Simulation summary

When K2CN2 (C2/m) is calculated with DFT (r2SCAN), the electronic dielectric constant is 2.62, the lowest optical phonon frequency ω_opt(Γ) is 85 1/cm and the ω_max(Γ) with LO–TO splitting is 2097 1/cm. We ran DFT-PBEsol on Al4Ga2Mg3 (P-62m) and found that its logarithmically averaged phonon energy ħω_log is 15.8 meV, its London magnetic penetration depth of the defect-free crystal is 40 nm, its clean-limit coherence length is 3647 nm and its electron–phonon coupling constant times mean square phonon energy is 185 meV². When NiCa2N2 (I4/mmm) is calculated with DFT (r2SCAN), the mass density is 3.62 g/cm^3, the formation energy ΔE_cp relative to the most competing phases is -55 meV/atom and the E_coh is 4.53 eV atom⁻¹. We ran DFT (r2SCAN) on Ti3NiS6 (R-3) and found that its mass density is 3.82 g/cm^3, its formation energy ΔE_cp relative to the most competing phases is -2 meV/atom, its E_coh is 5.04 eV atom⁻¹ and its total DOS at the Fermi energy is 0.42 per eV per atom. When IrRuSc2 (Fm-3m) is calculated with DFT (r2SCAN), the mass density is 9.71 g/cm^3, the formation energy ΔE_cp relative to the most competing phases is -11 meV/atom, the E_coh is 6.26 eV atom⁻¹ and the total DOS at the Fermi energy is 0.46 per eV per atom. We ran DFT (r2SCAN) on D022 Al3Ta (I4/mmm) and found that its transport spin polarization (negative if minority spins dominate) is 0.0 %. When K3NbS4 (I-43m) is calculated with r²SCAN+D3, the total magnetic moment per atom is 0.00 μ_B/atom. We ran r²SCAN+rVV10 on PbLiP (P6_3/mmc) and found that its heat of formation is -0.28 eV atom⁻¹.